DFT results

At the PBEsol+SOC level, a (110) slab of Ga1 Mn1 Rh2 (space group #225) (slab thickness = 4.2 Å) shows a largest spin moment on one atom of 3.794 μB and a largest orbital moment on one atom, in size of 0.015 μB.
At the HSE06 hybrid DFT level, Ir3 Y2 Zr1 (space group #194) shows a density of states within about 0.4 eV of the Fermi level of 0.459 states/eV per atom.
According to r2SCAN meta-GGA, Ti substituting for Hf in HfPtNiZn (space group F-43m) (12.5% Ti) has a lattice constant a of 6.199 Å, a mean distance from the doped site to its 8 nearest neighbours of 2.600 Å and a change in volume per atom of -1.104 %.
At the r2SCAN meta-GGA level, Nb substituting for Mo in Na3MoCl6 (space group P-31c) (1 in 4) shows a net spin moment of the cell of 11 μB and a largest spin moment on one atom of 2.293 μB.
According to BEEF-vdW, BaPtZn (space group P63/mmc) has a density of states within about 0.4 eV of the Fermi level of 0.433 states/eV per atom.
According to DFT (PBEsol), a neutral O vacancy (4-fold site) in CaH12O6Cl2 (space group P321) (42-atom cell) has a calculated widest gap near the Fermi level of 5.174 eV and a calculated gap between filled and empty levels of 5.174 eV.
According to HSE06 hybrid DFT, the S_Se defect (site 1 of 2) in C3 O1 Sc8 Se4 (space group #166) (on 1 of 8 sublattice sites) has a density of states within about 0.4 eV of the Fermi level of 0.236 states/eV per atom.
According to SevenNet-0 (machine-learned potential), Cs2 Ge2 Se4 Sr1 (space group #12) has a formation energy of -1.03 eV/atom.